Calculated properties

At the LDA level, cubic Cu3 S4 [Fd-3m, #227] shows an electronic density of states near the Fermi level (within about 0.4 eV) of 0.792 states/eV per atom.
According to GGA-PBEsol, Pd [Fm-3m] has a unit-cell edge length a of 3.881 Å, a theoretical density of 12.10 g/cm³, an average nearest-neighbor distance of 2.744 Å and a minimum atomic pair distance r_min of 2.744 Å. Experiment gives it a = 3.89 Å (fcc) and a density of 12.1 g/cm³ (fcc (A1)).
At the PBE+D3(BJ) level, an isolated sheet of monoclinic Hf3 Se8 Zr1 [P2/m, #10] (N = 2 layers) shows an ionization energy of 5.45 eV.
At the GGA-PBE level, a neutral fluorine vacancy defect in cubic Ba1 F8 Sr3 [Pm-3m, #221] (periodic cell with 24 atoms) shows a net spin magnetization integrated over the cell of 1 μ_B and a largest single-site spin moment (m_max) of 0.029 μ_B.